Cs2ZrI6 [Fm-3m] / PBEsol / volume 43 Å³ per atom
GaAlO3 [I4/mcm] / PBE / volume 10 Å³ per atom